Simulation summary

* CdI2-type iridium ditelluride: rev-vdW-DF2 total magnetic moment per atom 0.00 μB per atom
* SrAlSiN3 (space group P21): DFT-r2SCAN total magnetic moment per atom 0.00 μB per atom
* Sr3V5O12 (strontium vanadium oxide) (space group Ia-3d): r2SCAN+U total magnetic moment per atom 0.35 μB per atom
* SnNb5Se8 (space group C2/m): DFT-r2SCAN total magnetic moment per atom 0.00 μB per atom
* K2MgTe2 (space group Ibam): DFT-r2SCAN total magnetic moment per atom 0.00 μB per atom
* alpha-Ta3Ge: DFT-r2SCAN total magnetic moment per atom 0.00 μB per atom
* wurtz-stannite Li2CdSnS4: DFT-r2SCAN total magnetic moment per atom 0.00 μB per atom
* Hf4MoIr3 (space group Im-3m): DFT-r2SCAN total magnetic moment per atom 0.00 μB per atom
* InSiTe (space group R-3m): r2SCAN+rVV10 total magnetic moment per atom 0.00 μB per atom
* La-Ni-Ga-Sn compound La2NiGaSn5 (space group Amm2): DFT-r2SCAN total magnetic moment per atom 0.00 μB per atom
* Ca3Re4Ge4 (calcium rhenium germanide) (space group I-43m): DFT-PBEsol total magnetic moment per atom 0.00 μB per atom
* BaTiSi3O9 (space group P-6c2): r2SCAN+rVV10 total magnetic moment per atom 0.00 μB per atom
* In3Se2S2 (space group R-3m): r2SCAN+rVV10 total magnetic moment per atom 0.00 μB per atom
* monoclinic aluminum niobate: DFT-r2SCAN total magnetic moment per atom 0.00 μB per atom
* Sc3Si5 (scandium silicide) (space group P-62m): DFT-r2SCAN total magnetic moment per atom 0.00 μB per atom
* CaB2C6 (space group P6/mmm): r2SCAN+rVV10 total magnetic moment per atom 0.00 μB per atom
* m = 4 monophosphate tungsten bronze W2O4(PO4): DFT-r2SCAN total magnetic moment per atom 0.00 μB per atom
* YB2C2 (space group P4/mbm): optB86b-vdW total magnetic moment per atom 0.00 μB per atom
* Pr3Sb2Te (space group Immm): r2SCAN+rVV10 (remark: 4f moments left out) total magnetic moment per atom 0.00 μB per atom
* Ba2AmZrO6 (barium americium zirconium oxide) (space group P4/mmm): DFT-r2SCAN total magnetic moment per atom 0.00 μB per atom
* kesterite-type copper zinc silicon sulfide: HSE06+D3 total magnetic moment per atom 0.00 μB per atom
* Sc10Ga3Sb3 (scandium gallium antimonide) (space group P-62m): DFT-PBEsol total magnetic moment per atom 0.00 μB per atom
* Ta-V-Mn compound Ta2V3Mn (space group R-3m): r2SCAN+rVV10 total magnetic moment per atom 0.00 μB per atom
* Zr-Co-In compound Zr3Co3In (space group Cmcm): DFT-r2SCAN total magnetic moment per atom 0.00 μB per atom
* ScTiO (scandium titanium oxide) (space group P4/nmm): DFT-PBEsol total magnetic moment per atom 0.00 μB per atom
* Cs-Pd-Ag compound Cs2PdAg2 (space group Immm): DFT-r2SCAN total magnetic moment per atom 0.00 μB per atom
* Mg3TeO6 (magnesium orthotellurate) (space group R-3): DFT-HSE06 total magnetic moment per atom 0.00 μB per atom
* RbHS3 (space group P21): r2SCAN+rVV10 total magnetic moment per atom 0.00 μB per atom
* Hf2V2C3 (hafnium vanadium carbide) (space group C2/m): DFT-r2SCAN total magnetic moment per atom 0.00 μB per atom
* AgCuZnGeTe4 (space group I-4): DFT-r2SCAN total magnetic moment per atom 0.00 μB per atom
* Ir-Cu compound Ir3Cu (space group Pm-3m): revTPSS total magnetic moment per atom 0.00 μB per atom
* GdI4 (gadolinium iodide) (space group C2/m): DFT-r2SCAN total magnetic moment per atom 0.00 μB per atom